Calculated properties

r2SCANh gives Ag8InGa7O16 [C2/m] an E_f of -1.40 eV per atom.
r²SCAN gives orthorhombic Y3Sb2Se [#71] an average volume per atom of 27.9 Å3/atom.
r2SCAN+rVV10 gives rhombohedral NaGe3SbTe5 [#160] a bulk modulus of 39 GPa.
the study of adsorption in HSE06 (starting from r2SCAN's structures) predicts that the tetragonal PrCu2Ge2 (103) surface [#139] has a ΔE_ads(COOH) at the HSE06 level of -1.16 eV, a HSE06-calculated ΔΔE_ads(COOH − HCOO) of 1.078 eV and a ΔE_ads(HCOO) at the HSE06 level of -2.24 eV.
r²SCAN predicts that rhombohedral Hf5Sn2N3 [#166] has an average volume per atom of 15.5 Å3/atom.
r²SCAN gives tetragonal ordered Mg0.25Zn0.75Se [#121] a bulk modulus of 61 GPa.
r²SCAN predicts that the monoclinic Sr2YTaO6 (10-1) surface [#14] has a surface formation energy of 1.26 J m-2.
r²SCAN predicts that hexagonal Zr5NiSb3 [#193] has an E_f of -0.79 eV per atom.